crystal & symmetry & functional & remark & theoretical band gap [eV] \\
\hline
Cu3PS4 & Pmn21 & DD-r2SCANH with spin-orbit coupling & - & 2.16 \\
monoclinic BiCu₄Li₂O₈ & No. 13 & r2SCAN & - & 0.00 \\
tetragonal BeS₆Si₂Sr & No. 140 & HSE06 & - & 4.08 \\
rhombohedral BaF₆Sn & No. 148 & HSE06 & - & 7.84 \\
rhombohedral BeCO₃ & No. 148 & HSE06 & - & 7.66 \\
triclinic AlCu₁₁GdNb₃O₁₆ & No. 1 & HSE06 & - & 2.11 \\
hexagonal F₂H₁₂Sr₇ & No. 174 & HSE06 & - & 4.59 \\
monoclinic As₂S₆Sr₃ & No. 15 & optB86b-vdW & - & 1.18 \\
NaCo2Si4 & R-3m & r2SCAN & - & 0.00 \\
Li2NdCuOTeS & Pmmn & HSE06 & 4f levels left out & 2.74 \\
rhombohedral AlInO₃ & No. 160 & HSE06 & - & 3.93 \\
cubic FeGa₄Ni₂₄Si₃ & No. 221 & r2SCAN & - & 0.00 \\